Simulation summary

* diffusion of the pair of substitutional Zn and a vacancy on Si sites along the (011) twin boundary in C54 TiSi2, with a the shortest axis and c the longest: RPBE (remark: not checked against measurements) ΔE<sub>seg</sub> (reference: same defect in bulk TiSi<sub>2</sub>, negative = segregation favored) -0.47 eV